First-principles data

Crystal, Space group, System, experimental value, Functional, Result
cubic germanium telluride, -, -, "a = 6.01 Å (rocksalt), density = 6.16 g/cm³ (cubic, 298 K)", DFT (LDA), cell parameter a 5.867 Å; theoretical density 6.586 g/cm3; avg. NN distance r_NN 2.933 Å
cubic perovskite calcium hafnate, -, at 9 GPa, -, DFT-PBE, average electron effective mass 0.50 m0
Sc2Ge2Te5, P-3m1, "-4.5% strain along [1-100], no Poisson relaxation", -, B3LYP, computed direct band gap 1.343 eV
Be3ZnO4, Amm2, "+2.25% strain along [010], no Poisson relaxation", -, DFT-PBE, computed direct band gap 3.453 eV